Simulation summary

[r2SCAN] TaZn2Al5 (C2/m) (remark: elastically unstable): elastic tensor component C46 = -6.6 GPa